Crystal & Space group & Theory & Result \\
\hline
BaMgAuSn2 & I-4m2 & DFT (r2SCAN) & interband part of Im ε(ω) at a photon energy of 0.5 eV 10; interband part of Im ε(ω) at a photon energy of 0.75 eV 13; interband part of Im ε(ω) at a photon energy of 1 eV 13; interband part of Im ε(ω) at a photon energy of 1.25 eV 20; interband part of Im ε(ω) at a photon energy of 1.5 eV 19; interband part of Im ε(ω) at a photon energy of 2 eV 15 \\
BaCuSn$_{2}$ & Cmcm & DFT (r2SCAN) & interband part of Im ε(ω) at a photon energy of 0.5 eV 38; interband part of Im ε(ω) at a photon energy of 0.75 eV 19; interband part of Im ε(ω) at a photon energy of 1 eV 16; interband part of Im ε(ω) at a photon energy of 1.25 eV 15; interband part of Im ε(ω) at a photon energy of 1.5 eV 15; interband part of Im ε(ω) at a photon energy of 2 eV 15 \\
Ni2RuZn & P4/mmm & DFT (r2SCAN) & interband part of Im ε(ω) at a photon energy of 0.5 eV 99; interband part of Im ε(ω) at a photon energy of 0.75 eV 80; interband part of Im ε(ω) at a photon energy of 1 eV 59; interband part of Im ε(ω) at a photon energy of 1.25 eV 44; interband part of Im ε(ω) at a photon energy of 1.5 eV 34; interband part of Im ε(ω) at a photon energy of 2 eV 33 \\
La$_{2}$RhPd & P2$_{1}$/m & DFT (r2SCAN) & interband part of Im ε(ω) at a photon energy of 0.5 eV 20; interband part of Im ε(ω) at a photon energy of 0.75 eV 16; interband part of Im ε(ω) at a photon energy of 1 eV 21; interband part of Im ε(ω) at a photon energy of 1.25 eV 22; interband part of Im ε(ω) at a photon energy of 1.5 eV 20; interband part of Im ε(ω) at a photon energy of 2 eV 23 \\
ScMn2CP & Cmcm & DFT (r2SCAN) & interband part of Im ε(ω) at a photon energy of 0.5 eV 50; interband part of Im ε(ω) at a photon energy of 0.75 eV 49; interband part of Im ε(ω) at a photon energy of 1 eV 37; interband part of Im ε(ω) at a photon energy of 1.25 eV 24; interband part of Im ε(ω) at a photon energy of 1.5 eV 28; interband part of Im ε(ω) at a photon energy of 2 eV 21 \\
VCrRh & P4/nmm & DFT (r2SCAN) & interband part of Im ε(ω) at a photon energy of 3 eV 28; interband part of Im ε(ω) at a photon energy of 5 eV 11 \\
La$_{2}$Zn$_{5}$Ge$_{3}$ & Ibam & DFT (r2SCAN) & interband part of Im ε(ω) at a photon energy of 0.5 eV 63; interband part of Im ε(ω) at a photon energy of 0.75 eV 48; interband part of Im ε(ω) at a photon energy of 1 eV 40; interband part of Im ε(ω) at a photon energy of 1.25 eV 30; interband part of Im ε(ω) at a photon energy of 1.5 eV 27; interband part of Im ε(ω) at a photon energy of 2 eV 24 \\
Co$_{2}$PtS$_{4}$ & Fd$\bar{3}$m & DFT (r2SCAN) & interband part of Im ε(ω) at a photon energy of 3 eV 10; interband part of Im ε(ω) at a photon energy of 5 eV 4.6 \\
Ba2Zn4InGa3 & P-4m2 & DFT (r2SCAN) & interband part of Im ε(ω) at a photon energy of 3 eV 15; interband part of Im ε(ω) at a photon energy of 5 eV 4.9 \\
Y$_{4}$CBi$_{2}$ & I4/mmm & r2SCAN+rVV10 & interband part of Im ε(ω) at a photon energy of 3 eV 13; interband part of Im ε(ω) at a photon energy of 5 eV 9.7 \\
Ag$_{4}$Au$_{5}$Zn & P4/mmm & DFT (r2SCAN) & interband part of Im ε(ω) at a photon energy of 0.5 eV 46; interband part of Im ε(ω) at a photon energy of 0.75 eV 20; interband part of Im ε(ω) at a photon energy of 1 eV 14; interband part of Im ε(ω) at a photon energy of 1.25 eV 12; interband part of Im ε(ω) at a photon energy of 1.5 eV 5.6; interband part of Im ε(ω) at a photon energy of 2 eV 2.1 \\
Ca$_{2}$Pt$_{4}$InAl$_{3}$ & P$\bar{4}$m2 & DFT (r2SCAN) & interband part of Im ε(ω) at a photon energy of 3 eV 5.3; interband part of Im ε(ω) at a photon energy of 5 eV 6.0 \\